Simulation summary

formula	space group	system	method	remark	²⁹Si isotropic hyperfine coupling constant [MHz]	b(²⁹Si) (A∥ = a + 2b) [MHz]
4H-SiC	P63mc	O on C's site next to interstitial O, 4H polytype, charge +1, spin 1/2, on the hexagonal site of C, about Cs symmetry, nucleus: Si with 3 C at 1.87 to 1.89 Å, with the most spin	DD-PBE0 on HSE06 geometries	this charge is never the stable one; the isotropic part lacks core polarization	-441	-58.6
c-silicon	-	substitutional Y (YSi), charge 0, spin 1/2, about C1 symmetry, nucleus: Si with 4 Si at 2.36 to 2.37 Å, 3.07 Å from the atom with the most spin, mean of 2 alike	DD-PBE0 on HSE06 geometries	sensitive to the k-mesh; the isotropic part lacks core polarization	-27.1	-1.32
α-quartz silicon dioxide	-	interstitial N (N_i), charge 0, spin 1/2, about C1 symmetry, nucleus: Si with 4 O at 1.61 Å, 4.23 Å from the atom with the most spin	HSE06	the isotropic part lacks core polarization	-0.57	-0.19
β-silicon nitride	-	Ge–vacancy complex (GeSi–VN), charge -2, spin 1/2, on the N site with 3 Si at a mean 1.74 Å, about Cs symmetry, nucleus: Si with 3 N at 1.75 to 1.80 Å and 1 Ge at 2.43 Å, 2.43 Å from the atom with the most spin, mean of 2 alike	DD-PBE0 on HSE06 geometries	the isotropic part lacks core polarization	-154	-10.3